{"formula": "Si–N bond scission by aqueous HF/H3PO4 in the SiN_x model cluster Si(NHSiH3)2F-NHSiH3", "case": "3 further explicit waters, etchant at 1 mol/L, its parts already together, associative path", "xc": "PBE0-D3(BJ)/SMD//B3LYP-D4", "remark": "this method missed its lab check", "Gibbs energy of the fourth intermediate relative to the separated reactants (adduct, 25 °C) [kJ/mol]": 3.5, "Gibbs energy of the fifth intermediate relative to the separated reactants (adduct, 25 °C) [kJ/mol]": -43.2}
{"formula": "Si–N bond cleavage in the silicon nitride cluster model Si(NH2)2(OH)-NHSiH3 by HF with acetic acid in aqueous solution", "case": "3 further explicit waters, etchant at 1 mol/L, its parts already together, associative path", "xc": "PBE0-D3(BJ)/SMD//B3LYP-D4", "remark": "this method missed its lab check", "Gibbs energy of the fourth intermediate relative to the separated reactants (adduct, 25 °C) [kJ/mol]": -67.0, "Gibbs energy of the fifth transition state relative to the separated reactants (2 H transfers, 25 °C) [kJ/mol]": -49.3, "Gibbs energy of the fifth intermediate relative to the separated reactants (adduct, 25 °C) [kJ/mol]": -85.3, "Gibbs energy of the sixth transition state relative to the separated reactants (Si-N breaks, 25 °C) [kJ/mol]": -67.6, "Gibbs energy of the product complex relative to the separated reactants (25 °C) [kJ/mol]": -107.0}